First-principles data

We ran HSE06+BSE on Ba₃Mo₂O₉ [R3̄c] and found that its binding energy E_b of the lowest-energy direct exciton is 1.181 eV and its refractive index at 589 nm including excitonic effects is 2.182.